Simulation summary

According to r2SCAN meta-GGA, Ca2La2CuAgP4 (space group Cm, no. 8) has a formation enthalpy of -1.19 eV/atom.